Sr2Au3Bi (Fmmm) | r2SCAN, from the optical spectrum | Drude plasma energy ħω_p: 3.12 eV
BaMnV2O8 (C2/m) | r2SCAN+U (remark: the magnetic order is undecided) | magnetic moment per atom: 0.2 μB per atom
ScTiSn (P4/nmm) | r²SCAN | V/N: 22 Å³/atom
cubic Laves phase CaPt2 | r²SCAN | B_0: 148 GPa
Lu6RhBi2 (P-62m) | r²SCAN | density: 11.08 g/cc | E_hull (compound itself excluded from the hull): 4 meV per atom | E_coh per atom: 4.67 eV/atom | DOS at the Fermi level: 0.48 per eV per atom
Ti6TlBi (Pm-3), (100) face | r²SCAN | surface energy γ: 1.5 J/m^2
AgCdAlTe3 (I-42d), temperature: 300 | Boltzmann equation in r2SCAN | lattice thermal conductivity (κ_xx + κ_yy + κ_zz)/3 at 300 K (r2SCAN, BTE): 1.78 W m-1 K-1 | lowest directional κ_L at 300 K (r2SCAN, phonon BTE): 1.63 W m-1 K-1 | κ_ph anisotropy ratio (max/min, 300 K, r2SCAN-BTE): 1.14 | mean fractional phonon linewidth ⟨Γ/ω⟩ at T = 300 K from r²SCAN: 2.7 % | relative coherence contribution to the lattice thermal conductivity at 300 K (r2SCAN): 7.10 %
Zr2Co2Pb (Cmmm) | r²SCAN | V/N: 18 Å³/atom
MgIrO4 (P2_1/c), (10-1) face | r²SCAN | WF: 6.3 eV
CaNiIn4 (Cmcm), (010) face, spin polarisation off | r²SCAN | WF: 4.1 eV
Ag2CdSiTe4 (I-4) | r2SCAN+rVV10 | V/N: 31 Å³/atom
half-Heusler ThPtSn | r2SCAN+rVV10 | modulus of rigidity (G): 47 GPa | E: 125 GPa